{"compound": "V3Ta5", "space_group": "P4/mmm", "system": "+1% biaxial strain in the (001) plane", "method": "OFR2", "density of electronic states g(E) within roughly 0.2 eV on either side of the Fermi level [states/eV per atom]": 1.659}
{"compound": "SrGeCl6", "space_group": "Fm-3m", "method": "rev-vdW-DF2", "E_form [eV per atom]": -1.36}